DFT results

KBiTi2O6 in Pmm2
functional: r2SCAN
heat of formation: -2.7 eV atom⁻¹